- WFeAl (I4mm): DFT-r2SCAN energy of formation -0.05 eV/atom
- MnZnP2O7 (P-1, triclinic): r2SCAN+U energy of formation -2.36 eV/atom
- Co3TeI7 (P1): r2SCAN+U+rVV10 energy of formation -0.09 eV/atom
- PaPuVO6 (P-31c): DFT-r2SCAN energy of formation -3.32 eV/atom
- Ce2Zn6Ge3 (P-62m): DFT-r2SCAN energy of formation -0.47 eV/atom
- ScSr2SbO6 (C2/m, monoclinic): DFT-r2SCAN energy of formation -2.96 eV/atom
- In2Ca3O6 (Pmc21, orthorhombic): DFT-r2SCAN energy of formation -2.58 eV/atom
- CdBaS2 (Pnma, orthorhombic): r2SCAN+rVV10 energy of formation -1.63 eV/atom